Calculated properties

AgMnInTe3 in Cm by r2SCAN+rVV10 => V/N 32.5 Å³/atom